transition-state theory on RPBE-D3(0) on r²SCAN+rVV10 geometries predicts that one H2O molecule on a freestanding h-BN monolayer with one hydrogen-passivated nanopore (a six-atom hexagon removed, 6 rim atoms, one H per rim atom) (remark: not checked against measurements; rough, by a factor of ten or more; no tunnelling) has a log10 k (through-sheet barrier-crossing rate k in s⁻¹ per opening, from gas at 1 bar, 25 °C) of -6.1 and a log10 k (through-sheet barrier-crossing rate k in s⁻¹ per opening, from gas at 1 bar, 400 °C) of 0.2.